Calculated properties

formula & symmetry & system & theory & result & experiment \\
\hline
FeTiSiO5 & Cc & - & r2SCAN+U & formation energy per atom -2.77 eV atom⁻¹ & - \\
Os5Ir7 & R-3 & ISPIN = 1 & r2SCAN meta-GGA & cell volume per atom 14.1 Å^3/atom & - \\
PdF4 & R3 & - & r2SCAN meta-GGA & shear modulus G 9.9 GPa; modulus of elasticity 27 GPa & - \\
FeO(OH) & P2_12_12_1 & - & r2SCAN+U & D_calc 4.46 g/cm^3; formation energy with respect to competing phases 16 meV atom⁻¹ & FeO(OH) (goethite, Pnma): density = 4.3 g/cm³ (specific gravity) \\